| formula | space group | functional | remark | enthalpy of formation [eV atom⁻¹] |
|---|---|---|---|---|
| ZrIrZnIn | F-43m | RPA@r²SCAN | - | -0.50 |
| SrPtNi | Imma | SevenNet-0 (machine-learned potential) | - | -0.41 |
| ordered Cd₀.₅Zn₀.₅S | P3m1, trigonal | PET-MAD-S 1.6 (machine-learned potential) | - | -0.89 |
| Al4P3As | Amm2 | optB86b-vdW | - | -0.61 |
| HgGeCl₆ | R-3, rhombohedral | DFT-r2SCAN | - | -0.79 |
| Pb₂CdSeTe₂ | Imm2, orthorhombic | DFT-r2SCAN | - | -0.51 |
| In₂AlAs₂Bi | Imm2, orthorhombic | DFT (LDA) | - | -0.14 |
| SrLa2AlC | P4/mmm | r²SCAN+D4 | - | -0.12 |
| MgNiO₂ | Pmmm, orthorhombic | optB88-vdW | doubtful: it includes the strain energy of another functional's geometry | -2.02 |
| Ba₄Sr₆PdPt | C2/m, monoclinic | DFT-r2SCAN | - | -0.30 |
| BaIrRhC2 | I-4m2 | PET-OMat-S (machine-learned potential) | - | 0.12 |
| Cu₃In₂FeS₆ | C2, monoclinic | DFT (LDA) | not the ground state; doubtful: it includes the strain energy of another functional's geometry | -0.50 |
| YLu3S8 | P1 | vdW-DF2 | - | -1.90 |
| CsGeO₆I | P312, trigonal | mBEEF | - | -1.31 |
| SrTe₂O₆ | R3, rhombohedral | rVV10 | - | -1.52 |
| In2Sb2TeS3Se2 | Pm | PBEsol+D3(BJ) | doubtful: it includes the strain energy of another functional's geometry | -0.24 |